Calculated properties

1. Σ83 (735)[11-2] symmetric tilt grain boundary in bcc W: r2SCAN + Landauer transport (remark: this method missed its lab check; may not be converged) Sharvin-corrected specific resistance 1.35 fΩ m², average probability of electron reflection 52.9 %, Landauer conductance divided by cross-sectional area 0.3918 ×10¹⁵ S/m²
2. a-InGaZnO₄ model prepared by cooling at 270 K/ps, In atom (bonded to 5 O; to 6 O without the defect; 2.32 Å from the defect) at an O vacancy (charge 0; the missing O was bonded to 1 In and 2 Ga; nearest metals Ga at 1.4 Å, Ga at 1.5 Å, In at 2.3 Å, In at 3.3 Å and In at 3.7 Å): r2SCAN (remark: not checked against measurements; a learned potential made the glass; includes a lasting rearrangement of the glass; with the core hole its sign may differ) initial-state In 1s binding energy relative to the average for indium in the defect-free film 0.36 eV, In 1s BE shift (initial state only, same atom, defective minus pristine) 0.36 eV
3. amorphous 3:2:1 indium-gallium-zinc oxide, In atom (neighbours O at 2.03, 2.05, 2.17, 2.21, 2.32 and 2.47 Å; nearest metal In at 3.07 Å; 4.85 Å from the defect) at an O vacancy holding two H (charge +1; as H2; the missing O was bonded to 2 In, 1 Ga and 1 Zn; nearest metals Ga at 2.0 Å, Zn at 2.6 Å, In at 2.8 Å, In at 3.1 Å and In at 3.6 Å): LAK on r2SCAN geometries (remark: a learned potential made the glass; it may ionize in a larger cell; this form is never the stable one in HSE06) s-channel spin population in the atom's projector augmented-wave sphere 0.006 electrons, p spin population ρ_p inside the atom's PAW sphere 0.002 electrons, local d spin magnetization in the PAW sphere 0.000 electrons
4. orthorhombic Pca2_1 ZrO₂:Sc (6.25% of cation sites) with compensating vacancies on 1.56% and additional uncompensated vacancies on 1.56% of the O sites, stress-free, one quasi-random Zr30Sc2O62 cell: r2SCAN+rVV10 (remark: not checked against measurements) mean static dielectric constant at fixed strain 25.2, direction-averaged optical permittivity 5.21, ε_aa(0) at fixed strain, a being the long axis 21.2, static dielectric constant along b at fixed strain 26.3, static k value along the polar c axis at fixed strain 28.3
5. amorphous In2O3, In atom (neighbours O at 2.04, 2.10, 2.10 and 2.32 Å; nearest metal In at 3.16 Å; 1.62 Å from the defect) at an O vacancy holding one H (charge 0; as H on metal; the missing O was bonded to 3 In; nearest metals In at 1.6 Å, In at 2.1 Å, In at 2.4 Å, In at 3.1 Å and In at 3.8 Å): LAK on r2SCAN geometries (remark: a learned potential made the glass; this form is never the stable one in HSE06) s-channel spin population in the atom's projector augmented-wave sphere 0.044 electrons, p spin population ρ_p inside the atom's PAW sphere 0.045 electrons, local d spin magnetization in the PAW sphere 0.010 electrons
6. silicon (Si), substitutional C adjacent to substitutional Zn, net spin 2 μB at charge 0 and 1 μB at charge -1: HSE06 (remark: the spin is unsure) (-1/0) CTL above the VBM 0.35 eV, (-1/0) CTL below the CBM 0.79 eV
7. orthorhombic hafnium oxide (HfO₂) (Pca2₁), substitutional Al impurity at the Hf site, charge +1, spin 1, about C1 symmetry, nucleus: O with 3 Hf at 2.02 to 2.20 Å, 2.65 Å from the atom with the most spin: r2SCAN on HSE06 geometries (remark: a lower, rearranged state exists; the electron may be partly the host's own) electric quadrupole interaction constant eQV_zz/h of O-17 1.78 MHz, atomic spin population (Voronoi partitioning) 0.074 electrons
8. amorphous 1:1:2 indium-gallium-zinc oxide, O atom (neighbours Ga at 1.84 Å (which has 4 O), Ga at 1.85 Å (3 O), In at 2.13 Å (6 O); 2.73 Å from the defect) at an O vacancy holding one H (charge +1; as H on metal; the missing O was bonded to 2 Ga and 1 Zn; nearest metals Ga at 1.8 Å, Ga at 2.1 Å, Ga at 3.2 Å, Zn at 3.4 Å and Zn at 3.4 Å): r2SCAN (remark: such values missed their lab check; a learned potential made the glass; includes a lasting rearrangement of the glass) nuclear quadrupole coupling constant C_Q of ¹⁷O 5.98 MHz, quadrupolar asymmetry 0.23
9. dissociation of CFBr₃ into CBr₃ and F in the gas phase: B2GP-PLYP-D3(BJ)//ωB97X-D3(BJ) (remark: not checked against measurements) bond dissociation energy D_0 4.32 eV
10. the gas-phase protolysis BCl3 + (CH3)2NNH2 → BCl2NHN(CH3)2 + HCl: ωB97X-D3(BJ) r(B–N) for the bond formed in the first product 1.39 Å, Mayer bond order (MBO) of the newly formed B–N bond in the first product 1.45, net atomic charge of B in the first product by Hirshfeld partitioning 0.16 e, length of the newly formed H–Cl bond in the second product 1.28 Å, Mayer bond order (MBO) of the newly formed H–Cl bond in the second product 0.99
11. the gas-phase dissociative electron attachment e⁻ + PH(iPr) → P(iPr)⁻ + H: B2GP-PLYP-D3(BJ)//ωB97X-D3(BJ) (remark: not checked against measurements) thermochemical reaction threshold ΔE(0 K) 2.44 eV
12. near-interface Si dangling bond with three Si back-bonds at HfSiO₄/Si(001), 0.6 Å into the Si from interface 1, the upper (001) face of Si against HfSiO4, total charge 0, reaction: Si• + H2 → Si-H + H: HSE06 + transition-state theory with a kT/h prefactor (remark: one path at one site in one model; the released atom ends up bonded, not free; this method missed its lab check) log10(k_f/s⁻¹) with zero-point energy correction at 125 °C 1.2, log10(k_f/s⁻¹) with zero-point energy correction at 400 °C 6.2
13. amorphous In-Ga-Zn oxide (In:Ga:Zn = 1:3:2), O atom (bonded to 3 Ga; 3.89 Å from the defect) at interstitial H (charge -1; as H on metal; nearest metals Zn at 1.7 Å, Zn at 1.7 Å, Ga at 2.8 Å, Ga at 3.0 Å and Ga at 3.4 Å): LAK on r2SCAN geometries (remark: such values missed their lab check; a learned potential made the glass; usually not the lowest form at this charge) nuclear quadrupole coupling constant C_Q of ¹⁷O 5.24 MHz
14. α-AlF₃(112̄0), reaction Al* + 3 F* + SiCl4(g) → Al vacancy + AlF2Cl(g) + SiFCl3(g) at a top Al atom (originally bonded to 5 F), 1.39 nm² cell: rev-vdW-DF2//r2SCAN+rVV10 (remark: r2SCAN+rVV10 missed its lab check on which materials etch) ΔE_rxn per atom removed (overall reaction) 3.28 eV
15. cubic cuprous oxide (Cu₂O) (Pn3̄m), substitutional Mo impurity at the Cu site: r2SCAN with HSE06 band edges lowest stable charge state -1 e
16. cubic Li₂AgSn (F4̄3m), averaged over orientations, single crystal with fully diffuse surfaces: PBEsol + a Boltzmann size-effect model (remark: not checked against measurements; its bulk resistivity comes from a calculation that missed its lab check) 295 K resistivity of a square nanowire, 5 nm × 5 nm cross-section 31.6 μΩ·cm, 295 K resistivity of a square nanowire, 10 nm × 10 nm cross-section 19.9 μΩ·cm, 295 K resistivity of a square nanowire, 20 nm × 20 nm cross-section 14.0 μΩ·cm, 295 K resistivity of a square nanowire, 50 nm × 50 nm cross-section 10.5 μΩ·cm
17. reaction Ru(EtCp)2* + H* → Ru(EtCp)* + EtCpH* on Ru/Si-terminated CsCl-type RuSi(110), EtCpH: 1-ethylcyclopentadiene: r2SCAN+rVV10//rev-vdW-DF2 (remark: the same calculation in rev-vdW-DF2 missed its lab check; the path may rise further; only an estimate, as no saddle converged) activation energy E_a (reference: reactants adsorbed separately) 0.58 eV
18. CaPtSb (Pnma), r2SCAN structure, axes b < a < c: HSE06 Sharvin conductance per unit area through the (111) plane 0.438 ×10¹⁵ S/m²
19. alpha-alumina (R3̄c), substitutional Au impurity at the Al site, charge -2, Au relaxed off the site, no free-carrier scattering, 1e20 defects/cm³, averaged over directions: r2SCAN + T-matrix and Boltzmann transport (remark: this method missed its lab check on dopants that give free carriers; the defect's scattering is probably a little low) k_L (T = 200 K) 34.9 W/(m·K), k_L (T = 400 K) 19.1 W/(m·K), k_L (T = 600 K) 13.6 W/(m·K)
20. a parallel bilayer of SnSe2 on GaSe in AbbA CaB stacking, sites lettered from the bottom, anions in capitals, strained to a common lattice: optB86b-vdW (remark: not checked against measurements; sensitive to the choice of valence shells) total-energy difference E_tot − E_tot(AbbA BcA) 5.35 meV per unit cell, interlayer separation measured between the facing planes of atoms 3.136 Å
21. Rh3InPbS2 (R-3m), r2SCAN structure: r2SCAN average Fermi velocity 3.86 ×10⁵ m/s
22. an extra Sb atom in amorphous Al2O3, charge +4, mean over cells' lowest sites: r2SCAN (remark: this method missed its lab check; a learned potential made the glass; charge or spin leaves the guest in some cells; an electronic state is unsure) minimum interatomic distance to Sb 2.02 Å
23. SiO₂ on Si₀.₇₅Ge₀.₂₅(001) strained to the silicon lattice, Si dangling bond (backed by two Si and one Ge, a centre of the Pb family) near the interface, 0.9 Å into the Si0.75Ge0.25 from interface 1, total charge 0, reaction: Si• + H2O → Si-OH + H: HSE06 (remark: one path at one site in one model; the released atom ends up bonded, not free; not checked against measurements) initial-state energy on the reaction path, measured from the bare neutral dangling bond and isolated H₂O -0.10 eV, transition-state energy, E_TS, with the bare neutral dangling bond and H₂O in the gas phase as the energy zero 0.89 eV
24. one Sn atom on free-standing monolayer 1H-WSe2 with a vacancy of one W and all its six Se neighbours, where it lands, in a periodic sheet of 74 atoms: r2SCAN+rVV10 absolute HOMO level on the vacuum scale, atom side -5.31 eV, E_LUMO − E_vac (atom side) -4.97 eV
25. the reaction Mo(CH3NCH2)(N(CH3)2)* → Mo(N(CH3)2)* + CH3NCH2* on Si-terminated tetragonal MoSi2(112): rev-vdW-DF2 (remark: this method missed its lab check) transition-state energy relative to the adsorbed reactant 1.28 eV
26. bare Mo(110) surface, reaction MoOCl4 → MoOCl3* + Cl* (dissociative adsorption), 1.12 nm² cell: r2SCAN+rVV10 zero-point correction to ΔE_rxn, from the separated reactants to the product 0.00 eV
27. gas-phase reaction Rh(iPr-amd)(C2H4)2 + H2 → RhH(C2H4)2 + HiPr-amd, iPr-amd: N,N'-diisopropylacetamidinato: transition-state theory on PBE0-D3(BJ) (remark: not checked against measurements; the saddle lies below the separated products; oxidative addition wasn't searched) lg(k′/s⁻¹) at 200 °C and 100 Pa coreactant partial pressure, pseudo-first-order -3.1, lg(k′/s⁻¹) at 300 °C and 100 Pa coreactant partial pressure, pseudo-first-order -2.0, lg(k′/s⁻¹) at 400 °C and 100 Pa coreactant partial pressure, pseudo-first-order -1.2
28. monoclinic ordered Hf₀.₅Zr₀.₅O₂ (Pc), oxygen divacancy, an ordered alloy, in its lowest form at each charge: r2SCAN (remark: its two charges lie on unlike sites or axes; not checked against measurements) (+1/+2) CTL above the VBM 3.01 eV, pressure coefficient of the (+2/+1) charge transition level with respect to the valence band edge -6 meV/GPa, shift per unit pressure of the (+2/+1) trap depth measured from the conduction band edge, E_C − E_T 19 meV/GPa
29. 4H-SiC (P63mc), N on C's site next to interstitial O, 4H polytype, charge -1, Cs symmetry: HSE06 at r2SCAN's lattice (remark: further local modes may be missing) average distance between the defect O atom and 2 neighboring Si atoms 1.681 Å, average distance between the defect N atom and 2 neighboring Si atoms 1.773 Å
30. isolated neutral Rb–Rb atom pair, lowest electronic state found, relative to the separate atoms: scalar-relativistic PBE0 (remark: not checked against measurements) pair interaction energy at an interatomic distance of 1.3 Å 71.72 eV, pair interaction energy at an interatomic distance of 1.4 Å 51.55 eV, pair interaction energy at an interatomic distance of 1.5 Å 37.29 eV, pair interaction energy at an interatomic distance of 1.6 Å 27.14 eV, pair interaction energy at an interatomic distance of 1.8 Å 14.49 eV, pair interaction energy at an interatomic distance of 2 Å 7.761 eV
31. hexagonal Y₅Si₃C (P6₃/mcm), r2SCAN structure: HSE06 Sharvin conductance per unit area through the (0001) plane 0.366 ×10¹⁵ S/m², Sharvin conductance per unit area through the (101̄0) plane 0.139 ×10¹⁵ S/m², Sharvin conductance per unit area through the (112̄0) plane 0.139 ×10¹⁵ S/m², Sharvin conductance per unit area through the (101̄1) plane 0.296 ×10¹⁵ S/m²
32. amorphous SiO₂ surface carrying 4.1 × 10¹⁴ OH/cm², band of the Si-O stretch of OH bonded to Si (mixed with the motion of the slab's own bonds; the lower in wavenumber of 2 such; one mode per cell) at the reacting site before the step O-H* + SiH2I2 → O-SiH2I* + HI, 1.5 nm² cell: r2SCAN+rVV10 (remark: not checked against measurements; one small patch, and a learned potential made the glass; less sure, as it couples to atoms that were held) per-cell infrared absorption intensity for light polarized normal to the surface 10 km/mol